Calculations on vacancy-ordered double perovskite SnCs₂Cl₆ (-3% (001) biaxial strain, out-of-plane dimension fixed) with HSE06@PBE yield a theoretical minimum vertical band gap of 3.800 eV. When unstrained SnCs2Cl6 (vacancy-ordered double perovskite, Fm-3m) is measured, the band gap is 3.9 eV.
Calculations on Bi₂Ag₃Rb₃ (space group P6̄m2) with DFT (r2SCAN) yield an E_form of 0.1 eV/atom.
With MACE-MPA-0 (machine-learned potential), we obtain for Mn3AgZn2 (space group Cmmm) (remark: without LO-TO splitting) an ω_max(Γ) of 225 cm-1.
Calculations on BAl2As2Sb (space group Imm2) with MACE-MPA-0+D3(BJ) (machine-learned potential) (remark: without LO-TO splitting) yield an ω_max(Γ) of 443 cm-1.